{"formula": "diffusion of the interstitial C along the coincidence interface of Si-terminated CoSi2(111) with Si-terminated 3C-SiC(111)", "case": "commensurate 9:13 interface supercell, rotated 13.9°, SiC strained 1.5%/1.5%", "xc": "DFT (PBEsol)", "remark": "the same calculation in r2SCAN missed its lab check; an idealized interface; the defect's lowest form includes an antisite, and might come apart; some host atoms leave their sites in the lowest form", "E_seg relative to the same defect in bulk CoSi₂ (negative = bound) [eV]": -1.68}